DFT-r2SCAN predicts that a neutral I vacancy in matlockite-type BaFI (relative to the pure elements, supercell of 24 atoms) has an energy of formation of 3.96 eV.
DFT (LDA) predicts that the (110) face of Au₅AgZn₄ intermetallic (P4/mmm) (8.6 Å thick) has a WF of 4.76 eV.
DFT-PBEsol predicts that a Zr-for-Y substitution in YCu₄ intermetallic (Fmmm) (1 of 6 replaced) has a DOS near EF (about ±0.4 eV) of 0.465 states/eV per atom.
AM05 gives an In-for-Pb substitution (site 2 of 2) in lithium iridium lead oxide (LiIrPb₂O₆) (R3) (1 of 8 replaced) a DOS near EF (about ±0.4 eV) of 0.386 states/eV per atom.
DFT-r2SCAN gives a (101̄0)-oriented ordered ZrNi₂In₀.₅Ga₀.₅ surface (P3̄m1) (3.6 Å thick) a surface formation energy of 2.36 J/m2.
r2SCAN+rVV10 gives ordered SiSe₀.₇₅S₀.₂₅ (P1) a calculated band gap of 0.55 eV.
DFT-r2SCAN predicts that the (110) surface of YScIrZn (F-43m) (7.1 Å film) has a mean distance to the closest neighbouring atom of 2.825 angstrom, an extent of the slab's atomic coordinates along the surface normal of 5.067 angstrom and a smallest interatomic separation of 2.687 angstrom.
DFT-r2SCAN predicts that neutral O in an interstitial position in ordered Cd₀.₅Zn₀.₅S (Pmm2) (24 atoms per supercell) has a largest displacement of a host atom of 0.426 angstrom.
TPSS gives Lu₂Si₂O₇ (C2/m) (remark: doubtful: it includes the strain energy of another functional's geometry) a formation energy from the elements of -3.30 eV atom⁻¹.
DFT-PBEsol gives a Pd-for-Al substitution in aluminum nitride (AlN) (1 of 36 replaced) a calculated largest Eg near the Fermi energy of 2.234 eV and a calculated E_gap (HOMO-LUMO) of 0.369 eV. Measurements on undoped AlN (adamantine, P63mc) find a band gap of 6.2 eV (300 K).
DFT-r2SCAN gives Tl2TeCl4Br2 (I4/m) a V/N of 30.7 Å³/atom.
HISS predicts that a (100)-oriented ordered Cd₀.₈Hg₀.₂S₀.₈Te₀.₂ surface (Imm2) (8.5 Å thick) has an ionisation energy of 5.99 eV.